Calculated properties

D023 ZrAl3 in I4/mmm, (100) surface, 10.0 Å film | DFT-PBEsol | work function 4.33 eV; vs lab value: ZrAl3 (phase not stated): work function 3.31 eV (1400 K, approximate)
PtRu2GaAl2 in Cmmm, (100) facet, thickness t = 4.2 Å | DFT-PBE | work function 4.81 eV
FeTi2S4 in C2/m, (110) surface, 9.5 Å film | RPBE (remark: doubtful) | work function 4.61 eV
HfSnS2Se2, Sb-on-Sn substitution (Sb_{Sn}) in a sheet, 16.7% Sb doping | DFT-PBEsol | work function 6.06 eV